Calculated properties

N12 run on CaCu2Pd2Zn2 (space group Imm2) finished: density of states within about 0.4 eV of the Fermi level = 0.287 states/eV per atom, energy of mixing from CaCu4Zn2 and CaPd4Zn2 in the I4/mmm structure = -52.56 meV/atom
DFT (LDA) run on monoclinic CoNi2Si2Ti (space group P2_1/m, #11) finished: density of states within about 0.4 eV of the Fermi level = 0.678 states/eV per atom
r²SCAN+rVV10 run on orthorhombic CoCrHf (space group Amm2, #38), Fe-for-Co substitution (next to 2 Co, 4 Cr and 6 Hf), 1 of 12 replaced finished: density of states within about 0.4 eV of the Fermi level = 1.005 states/eV per atom
HSE03 run on rhombohedral CHf3N6Ti4 (space group R3m, #160), Sn-for-Ti substitution (site 3 of 4), 25% Sn doping finished: density of states within about 0.4 eV of the Fermi level = 0.215 states/eV per atom